| compound | symmetry | theory | result |
|---|---|---|---|
| Sn3CGe2 | I-4m2 | GGA-PBEsol | bulk modulus B0 67 GPa |
| orthorhombic ordered Ga₀.₅Al₀.₅Sb | Pmn2₁, #31 | DFT-LDA | electron effective mass 0.14 mₑ |
| monoclinic ordered Zr₀.₅Ti₀.₅S₃ | Pm, #6 | optB88-vdW | cell volume per atom 20.2 Å³/atom |
| rhombohedral Hg₇S₅Se₂ | R3m, #160 | GGA-PBEsol | bulk modulus B0 57 GPa |